DFT results

orthorhombic C$_4$NbTi$_3$ (space group Cmmm) by HSE06 hybrid DFT -> volume 10 Å³/atom
tetragonal Ag$_2$O$_4$U (space group I4/mmm) by r2SCAN-L -> volume 16 Å³/atom
rhombohedral HfS$_6$Sn$_2$ (space group R$\bar{3}$) by MACE-MPA-0+D3(BJ) (machine-learned potential) -> volume 22 Å³/atom
Cs4ZnSb2 (space group R-3m) by B1WC -> volume 51 Å³/atom